Computed values

Calculations on cubic Y2AuZn in Fm-3m, No. 225 with PET-MAD-S 1.6 (machine-learned potential) yield a bulk modulus of 74 GPa.
With DFT (PBEsol), we obtain for tetragonal Co4CdIn3 in P4/mmm, No. 123 (on the lattice of Co4ZnIn3) a bulk modulus of 194 GPa.